First-principles data

compound & case & theory & length of the silver–carbon bond to the ligand [Å] & Ag–O distance to the aqua ligand [Å] \\
\hline
aqueous-phase [Ag(C5H7O2)(H2O)] & linear, singlet, ligand bound by 1 C; ligand, in any protonation state: acetylacetonate & B3LYP-D4/C-PCM with no outer waters & 2.187 & 2.212 \\